Formula	Symmetry	Method	Basal-plane ρλ [10⁻¹⁶ Ω m²]	ρλ figure of merit for c-axis transport [10⁻¹⁶ Ω m²]
SnCuZr2	#123	r2SCAN meta-GGA	10.38	13.32
SrPd2Sb	R-3m	r2SCAN meta-GGA	11.71	114.5